Simulation summary

| compound | system | functional | remark | O-Al distance in the product between the atoms that were meant to bond [Å] |
|---|---|---|---|---|
| fluorinated α-Al2O3(0001), with 15.3 F per nm² | ligand transfer F* + Hhfac → hfac* + HF, which hands hfac to a top Al atom (originally bonded to 3 O and 3 F), 1.37 nm² cell | r²SCAN+rVV10 | the ligand ends on another atom | 3.17 |